CaMg5Sn6 in C2/m by PBEsol (remark: without LO-TO splitting) => highest optical phonon frequency at Γ 204 1/cm
BaVF6 in R-3 by PBEsol (remark: without LO-TO splitting) => highest optical phonon frequency at Γ 598 1/cm
K2MnH6 in Fm-3m by PBEsol (remark: without LO-TO splitting) => highest optical phonon frequency at Γ 1708 1/cm
Hg2Zn3Se5 in Imm2 by PBEsol (remark: without LO-TO splitting) => highest optical phonon frequency at Γ 221 1/cm
ScHfN2 in R-3m by PET-OMat-S (machine-learned potential) (remark: without LO-TO splitting) => highest optical phonon frequency at Γ 572 1/cm
Sc6PtTe2 in P-62m by PET-MAD-S 1.6 (machine-learned potential) (remark: without LO-TO splitting) => highest optical phonon frequency at Γ 254 1/cm
CaPtGe in Imm2 by PBEsol (remark: without LO-TO splitting) => highest optical phonon frequency at Γ 234 1/cm
Ta3NbMn2 in P4/mmm by SevenNet-l3i5 (machine-learned potential) (remark: without LO-TO splitting) => highest optical phonon frequency at Γ 194 1/cm